First-principles data

A substitutional Al impurity in fcc Fe (#225) (substituted fraction x = 1/27) was studied in HSE06, where its density of states within about 0.4 eV of the Fermi energy equals 0.554 states/eV per atom, its spin polarization near the Fermi level equals -51.37 %, its total spin magnetic moment of the cell equals 77.73 μ_B and its maximum spin magnetic moment on a single atom equals 3.147 μ_B.